DFT results

monoclinic Au2AsPO8 (C2, No. 5) | PBEsol+D3(BJ) (remark: doubtful: it includes the strain energy of another functional's geometry) | formation enthalpy: -0.9 eV atom⁻¹
monoclinic vanadium tin platinum selenide (VSnPtSe6) (Cm, No. 8), atomically thin sheet, 2 ML | HSE06+D3(BJ) | highest spin moment of any atom: 1.441 μ_B
LaZrCu (Cmcm), (001) surface, 9.9 Å film | PBEsol | electronic DOS in a window of about ±0.2 eV centered on the Fermi energy: 1.217 states/eV per atom
trigonal intermetallic Fe7Al2 (P-3m1, No. 164) | PBEsol | a: 4.008 angstrom | c-axis lattice parameter: 7.333 angstrom
CoNi3Cu2 (P-3m1), (0001) surface, 6.1 Å film | HSE06 (remark: doubtful) | E_vac − EF: 5.1 eV
Sr2In3Bi2 (C2/m), (100) surface, 11.2 Å film | HSE06 | E_vac − EF: 3.6 eV
monoclinic intermetallic AlNb2W5 (Pm, No. 6) | RPA@r2SCAN | formation enthalpy: 0.0 eV atom⁻¹
alpha-Sr2CrO4 (I4/mmm) | AM05 | electronic DOS in a window of about ±0.4 eV centered on the Fermi energy: 0.355 states/eV per atom | spin polarisation near the Fermi level: 89.19 % | highest spin moment of any atom: 1.778 μ_B